Calculated properties

* triclinic ordered Hf0.5Zr0.5O2 (P-1, #2), Ga_Zr center, an ordered alloy: r2SCAN meta-GGA r_min(Ga–O), charge state q = +1 1.94 Å, displacement of Ga from the lattice site in charge state +1 0.18 Å, r_min(Ga–O), charge state q = 0 1.92 Å, displacement of Ga from the lattice site in charge state 0 0.30 Å, r_min(Ga–O), charge state q = -1 1.94 Å, displacement of Ga from the lattice site in charge state -1 0.17 Å
* substrate-free film of 10 cation layers cut parallel to (11-20) from a wurtzite-type ZnO crystal (P63mc), with 1 × (O added as a peroxide) on each face per 29 Å² cell: r2SCAN+rVV10 (remark: not checked against measurements; rough) ΔE(S→T) 2.5 eV
* originally bare MgO(100) in which 5.7 O per nm² were replaced by 2 Cl apiece, reaction O(surface) + Cl2(g) → 2 Cl(surface) + 1/2 O2(g), 1.41 nm² cell: HSE06//r2SCAN+rVV10 (remark: not checked against measurements; a rebuilt layer, which a real surface needn't reach) mean ΔE_rxn from zero up to this coverage -0.26 eV
* dimer-reconstructed Si(100)-(2×1) surface with each dimer atom capped by one F, etch step F2(g) → F (on a further Si and a further Si) + F (on the site's own Si), with the surface's Si-Si parted (the first reaction of F2 near the Si-Ge back bond of (*Ge)2SiF2; once the site has reacted with 1 F2; Ge in place of three of the site's Si neighbours), 1.18 nm² cell: r2SCAN+rVV10 (remark: this method missed its lab check on barriers; another bond may react more easily; the saddle may be that of another motion) forward activation barrier starting from the adsorbed reactant 0.05 eV, relative energy of the transition state, with the separated reactants as zero -0.13 eV, activation barrier in the reverse direction 6.07 eV, largest cumulative energy rise between any state and a later one on the reaction pathway 0.05 eV
* SiBr2I⁻ + I dissociation channel of isolated SiBr2I2⁻: ωB97M-V//ωB97X-D3(BJ) (remark: not checked against measurements) reaction energy for dissociation at 0 K 1.26 eV
* clean (100)-oriented TiN surface, reaction APTES → Si(OEt)2(C3H8N)* + OEt* (APTES = (3-aminopropyl)triethoxysilane), 1.16 nm² cell, gas at 10 Pa: transition-state theory on rev-vdW-DF2//r2SCAN+rVV10 (remark: this method missed its lab check on sticking probabilities; crowded by its periodic images; the product is barely a minimum) log10(k_−1/s⁻¹) for the reverse step at 250 °C 12.0
* cubic GaAs, Ti_i center: HSE06 hybrid DFT (remark: a lower state may be missing; a further charge may be stable; this method missed its lab check) upper limit of the stable charge-state range 2 e, minimum stable charge q_min 0.00 e
* CsRh2As2 (I4/mmm), r2SCAN structure: LAK + Boltzmann transport with a constant mean free path (remark: not checked against measurements) Δρ⊥/ρ0 (orbital, averaged over three axes, Bλ = 100 T·nm) 1.3 %, Δρ⊥/ρ0 (orbital, averaged over three axes, Bλ = 1000 T·nm) 37 %, orbital magnetoresistance with field parallel to current (average of three axes, B times mean free path = 100 T nm) 0.24 %, orbital magnetoresistance with field parallel to current (average of three axes, B times mean free path = 1000 T nm) 11 %
* amorphous SiO2 surface with an OH density of 4.1 nm⁻², reaction O-H* + Ru(acac)2(CO)2 → O-Ru(acac)(CO)2* + Hacac (Ru(acac)2(CO)2 = bis(acetylacetonato)dicarbonylruthenium), 1.45 nm² cell, gas at 10 Pa: transition-state theory on r2SCAN+rVV10 (remark: not checked against measurements; one patch of a glass that a learned potential made; the slab has a lower form) Arrhenius activation energy for product desorption into the gas phase at 250 °C 1.87 eV, log10 of the pre-exponential factor for product desorption in s⁻¹ at 250 °C 18.9, lg(k_des/s⁻¹) for gaseous product desorption, T = 250 °C 0.9
* a free-standing (100) film of 8 cation layers cut from cubic (Fm-3m) HfO2, bare, held to its symmetry: PBEsol on r2SCAN+rVV10 geometries (remark: not checked against measurements; keeps its phase only while its symmetry is held) surface energy σ (mean of both faces) 2.5 J m-2, relative energy with the bulk monoclinic (P21/c) phase set to zero 702.6 meV per cation, absolute value of the vacuum-level discontinuity across the film 0.00 eV
* aq. reaction producing SiF(CH3)3 + SiH3(NH2) from Si(CH3)3(NHSiH3) + HF, undissociated molecules at 1 mol/L in pure water, no explicit solvent: r2SCAN-D4/SMD//B3LYP-D4 (remark: checked against only a few measurements; the continuum hydrates HF too weakly) G(products) − G(reactants) at 25 °C -87.9 kJ/mol
* In-doped SiGe (F-43m, 6.25% of Si sites substituted, 1.5×10²¹ cm⁻³), ordered alloy, periodic array of neutral dopants, at the undoped r2SCAN lattice, no spin-orbit coupling: r2SCAN meta-GGA (remark: the same calculation in HSE06 missed its lab check) calculated energy gap change of the dopant-free host with an equal number of holes in a homogeneous neutralizing background 0.032 eV, m*h,opt of the undoped host at matched carrier density with jellium compensation 0.349 m0, bare plasma energy of the undoped host with the same number of holes in jellium 2.41 eV
* trigonal Ta2N (P-3m1, #164): HSE06 hybrid DFT (remark: not checked against measurements) SF, summed over both spins 30.6 Å⁻², vF (Fermi-surface average) 9.21 ×10⁵ m/s, DOS at EF 0.303 states/(eV atom)
* cubic BN, C_i center, in the growth that favours it most, with chemical potentials relative to the elements of 0 eV for C: r2SCAN with HSE06 band edges (remark: a lower state may be missing; not checked against measurements) defect formation energy of the +2 charge state for EF at the valence band edge 7.17 eV, defect formation energy of the +1 charge state for EF at the valence band edge 8.25 eV, defect formation energy of the 0 charge state for EF at the valence band edge 10.88 eV, defect formation energy of the -1 charge state for EF at the valence band edge 15.05 eV, defect formation energy of the -2 charge state for EF at the valence band edge 20.74 eV, E_form (EF at midgap) 10.88 eV
* 4H-SiC, O_C–O_C pair, 4H polytype, charge 0, on the C site with 4 Si at 1.88 to 1.90 Å: r2SCAN meta-GGA Bader charge of one C atom 3.9 Å from the defect center -2.72 e, Bader charge of one C atom 4.0 Å from the defect center -2.73 e, Bader charge of one C atom 4.2 Å from the defect center -2.74 e, Bader charge of one C atom 4.7 Å from the defect center -2.74 e
* C (Fd-3m), Al on C's site, charge +1, spin 1, about C3v symmetry, nucleus: C with 4 C at 1.53 to 1.55 Å, 2.35 Å from the atom with the most spin, mean of 9 alike: r2SCAN on HSE06 geometries (remark: probably depends on the cell's size) Voronoi spin population of the atom 0.031 electrons
* the gas-phase reaction TiEt4 + HF → TiEt3F + C2H6: ωB97M(2)//ωB97M-V (remark: not checked against measurements; the reactants first form a complex; the barrier from the reactants' complex may be much higher) single-step enthalpy of the transition state relative to separated reactants at 298 K -13.2 kJ/mol
* next CO adsorbed on the (110) face of molybdenum with an existing adlayer of 7.1 CO/nm², 1.12 nm² cell: rev-vdW-DF2 (remark: this method missed its lab check on clean surfaces) ΔE_ads (negative for stable adsorption) -1.62 eV, shift in adsorption energy vs. the clean surface (positive if weaker) 0.35 eV
* free pair of neutral selenium and yttrium atoms, lowest electronic state found, head-on collision, by centre-of-mass energy: scalar-relativistic r2SCAN (remark: not checked against measurements) distance of closest approach at 1 eV 1.842 Å, distance of closest approach at 3 eV 1.782 Å, distance of closest approach at 10 eV 1.641 Å, distance of closest approach at 30 eV 1.422 Å, distance of closest approach at 100 eV 1.127 Å, distance of closest approach at 300 eV 0.863 Å
* polar orthorhombic (Pca21) Hf0.5Zr0.5O2 with Sc on 3.12% of the cation sites and Ta on 3.12% of the cation sites, stress-free, one quasi-random Hf15Zr15ScTaO64 cell, uniform polarization reversal with the polar and spacer layers swapping roles: HSE06 on r2SCAN+rVV10 geometries (remark: not checked against measurements; may be too low, as this method's own top may lie elsewhere; another path to the same state is lower) energy barrier to polarisation reversal, ΔEb 43.5 meV per formula unit
* IrH2⁺ formation from gas-phase IrH2Cl (e⁻ + IrH2Cl → IrH2⁺ + Cl + 2e⁻): ωB97M-V//ωB97X-D3(BJ) (remark: not checked against measurements) reaction threshold energy from thermochemistry at 0 K 12.15 eV
* gas-phase dissociative electron attachment e⁻ + SnMeI3 → SnI3⁻ + CH3: CCSD(T)//ωB97X-D3(BJ) (remark: not checked against measurements) reaction threshold energy from thermochemistry at 0 K -1.26 eV
* vanadium on W's site in free-standing monolayer WSSe (Janus 2H): rev-vdW-DF2 equilibrium charge state at midgap -1 e
* H at the Rh(111)/TiN(111) coincidence interface with Ti-terminated TiN, one solute atom per 1.00 nm², matched at 16:13 surface cells, rotated by 13.9°, TiN strained by -0.4% and -0.4%: RPBE (remark: the same calculation in r2SCAN missed its lab check; an idealized interface, with no sites tried inside the TiN; the conductor would break within itself first) Δ(2γ_int) per solute atom in the Rice-Wang model, solute on the Rh fracture surface (negative = embrittling) -0.48 eV